Calculated properties

compound & case & functional & remark & result \\
\hline
a-InGaZnO4 (low density, 4.75 g/cc) & Ga atom (bonded to 4 O at 1.79 to 1.94 Å), defect-free, melt-quenched sample 5 & r²SCAN & such values missed their lab check; a learned potential made the glass; the sign means little, as η is near 1 & quadrupole coupling C_Q of ⁷¹Ga 22.6 MHz; field-gradient asymmetry η 0.92 \\
amorphous HfO2 with 6.7 OH per nm² & HfCl4 adsorbed on a full inhibitor layer of benzenethiol (bound by PhSH + OH* → C6H5S* + H2O; 4.2 per nm²), less one molecule per cell,, 1.19 nm² cell, gas at 10 Pa & transition-state theory on optB88-vdW//r2SCAN+rVV10 & not checked against measurements; one patch of a glass that a learned potential made; with estimated vibrations & log10 of the equilibrium fractional coverage by the intact molecule, ignoring reactions (250 °C) -3.3 \\
amorphous SiO2 with 4.1 OH per nm² & Hf(NO3)4 adsorbed on a full inhibitor layer of acetic acid (bound by AcOH + OH* → C2H3O2* + H2O; 3.4 per nm²), less one molecule per cell,, 1.45 nm² cell & rev-vdW-DF2//r2SCAN+rVV10 & not checked against measurements; one patch of a glass that a learned potential made; the slab has a lower form & molecular adsorption energy (negative if bound) -1.21 eV \\
Ru(0001) with one hcp-bound O atom per four top-layer Ru atoms (2×2 periodicity) & Cl atom (bonded to B) of intact adsorbed BCl3, coverage 0.99 × 10¹⁴ cm⁻² & PBEsol ΔSCF on r2SCAN+rVV10 geometries & not checked against measurements; at best metastable, as a reacted form is lower & core-level Cl 2p3/2 binding-energy shift (relative to Cl bonded to B in gaseous BCl3, after adding the adsorbate-free surface's work function) -2.83 eV \\